Compound & Space group & Method & Remark & Result \\
\hline
Cu16MoS32Sn7Zn8 & No. 8 & r2SCANh & the magnetic order is undecided & largest atomic moment 1.21 μB; magnetisation 0.02 T \\
Co3O8Ru & No. 71 & r²SCAN & - & largest atomic moment 0.43 μB; magnetisation 0.11 T; size of the spin polarisation at Fermi level 61 % \\